Simulation summary

[r2SCAN] MnRu5Al6 [Immm, #71]: mean Bader charge (Mn) = 0.18 e, mean Bader charge (Ru) = -2.39 e, mean Bader charge (Al) = 1.96 e
[r2SCAN] Na3LiWO5 [P-1]: mean Bader charge (Na) = 0.87 e, mean Bader charge (Li) = 0.90 e, mean Bader charge (W) = 3.09 e, mean Bader charge (O) = -1.32 e
[r2SCAN] CaV4S8 [Cm, #8]: mean Bader charge (Ca) = 1.55 e, mean Bader charge (V) = 1.56 e, mean Bader charge (S) = -0.97 e
[r2SCAN] Zr3Ni8In [R3m, #160]: mean Bader charge (Zr) = 1.51 e, mean Bader charge (Ni) = -0.59 e, mean Bader charge (In) = 0.15 e
[r2SCAN] Nb3Mn8Ir [P3m1]: mean Bader charge (Nb) = 0.76 e, mean Bader charge (Mn) = -0.10 e, mean Bader charge (Ir) = -1.46 e
[r2SCAN] In7Sn5Bi [Cm]: mean Bader charge (In) = 0.09 e, mean Bader charge (Sn) = -0.08 e, mean Bader charge (Bi) = -0.23 e
[r2SCAN+rVV10] C20H18N8NiS4 [P-1, #2]: mean Bader charge (Ni) = 0.54 e, mean Bader charge (C) = 0.27 e, mean Bader charge (N) = -1.08 e, mean Bader charge (H) = 0.18 e, mean Bader charge (S) = -0.14 e
[r2SCAN+rVV10] C9H14Br5Cu2N [P-1]: mean Bader charge (N) = -1.04 e, mean Bader charge (H) = 0.08 e, mean Bader charge (Cu) = 0.81 e, mean Bader charge (C) = 0.08 e, mean Bader charge (Br) = -0.49 e